formula; case; functional; remark; energy relative to the polar orthorhombic Pca2_1 phase [meV per formula unit]
antipolar Pbca phase of ZrO2 with Ga and Ta substituted on 12.5% and 12.5% of the cation sites, respectively; stress-free, one quasi-random Zr24Ga4Ta4O64 cell; r2SCAN+rVV10; not checked against measurements; 17.0
Ge-substituted Hf0.5Zr0.5O2 (monoclinic, P21/c) with a Ge cation fraction of 3.12%; stress-free, one quasi-random Zr16Hf15GeO64 cell; r2SCAN+rVV10; not checked against measurements; -35.4
antipolar orthorhombic (Pbca) HfO2 with Ni on 9.38% of the cation sites and compensating vacancies on 4.69% of the O sites; stress-free, one quasi-random Hf29Ni3O61 cell; DFT (r2SCAN); "not checked against measurements; an electronic state is unsure"; -9.0
antipolar Pbca phase of HfO2 with In and Nb substituted on 12.5% and 12.5% of the cation sites, respectively; stress-free, one quasi-random Hf24In4Nb4O64 cell; r2SCAN+rVV10; not checked against measurements; -16.4